First-principles data

We ran PET-OMat-S (machine-learned potential) on LaV$_{2}$B$_{2}$ (I4/mmm) and found that its bulk modulus is 84 GPa.